First-principles data

At the r²SCAN level, Ni9PdSb2 (P4/mmm) shows a (ρλ)_max (worst transport axis) of 23.7 ×10⁻¹⁶ Ω m² and a degree of transport spin polarisation of 3 %.
According to r²SCAN, SrPt2SnGe (P4/nmm) has an absorption cross section per unit volume of a small sphere in water from 400 to 700 nm of 29 μm²/μm³ and an absorption cross section per unit volume of a small sphere in water from 700 to 1350 nm of 5.7 μm²/μm³.
According to r²SCAN shifted to the HSE06 gap, silver dichromate (No. 2) has a n (λ = 589 nm, E at 32° to c) of 2.51, a refractive index for 589 nm light polarised at an angle of 15° to the b-axis of 2.87 and a refractive index at 589 nm for light polarized at 19° to a of 3.17.
At the r²SCAN level, BaMg₆Zn₆ (No. 71) (remark: metallic, and in good metals electrons carry most of the heat) shows a Pugh's ductility index (B/G) of 1.36, a longitudinal sound velocity vL of 4.76 km s⁻¹, a transverse elastic wave velocity vt of 2.90 km s⁻¹, an average speed of sound of 3.20 km s⁻¹, a Debye temperature (ΘD) of 353 K and a theoretical minimum κL of 0.81 W m⁻¹ K⁻¹.
According to r²SCAN+rVV10, AsSbTe₃ (No. 62) has an incompressibility of 26 GPa.
At the r²SCAN+rVV10 level, Se₃SrY₂ (No. 71) shows a C44 of 25.0 GPa, a C55 of 83.2 GPa and a C66 of 25.3 GPa.
At the r²SCAN level, SrNi3Ge2 (P63/mmc) shows an ε1 at 633 nm of -2.8 and a dielectric loss factor ε″ at 633 nm wavelength of 10.
According to r²SCAN+rVV10, CaLa₄P₅ (No. 71) has an unscreened Drude ħω_p of 2.29 eV, a smallest eigenvalue of the unscreened plasma frequency tensor of 1.74 eV, an energy of the lowest plasmon mode of 10.54 eV, a solar absorptance at zero transmittance of 68 %, a light transmittance τv of a 10 nm layer of 55 % and a spectral extent of optical hyperbolicity of 0.00 eV.
At the r²SCAN level, Hf2ZrC2 (R-3m) shows a C11 of 372 GPa, a C12 of 83.0 GPa, a C13 of 62.3 GPa, a C33 of 319 GPa, a C44 of 29.2 GPa and a C14 of -32.0 GPa.
According to r²SCAN+rVV10, IrLa₆Te₅ (No. 12) has a net spin moment with SOC of 1.17 μB per formula unit.
At the r²SCAN level, AlPtYZn₂ (No. 44) shows a reflectance at 450 nm of 49 %, a reflectance at 550 nm of 54 %, a reflectance at 633 nm of 72 % and a reflectance at 650 nm of 73 %.
At the r²SCAN level, MnIrGe2 (Pmmn) shows a distance between the nearest manganese and germanium atoms of 2.51 Å and a distance between the nearest iridium and germanium atoms of 2.55 Å.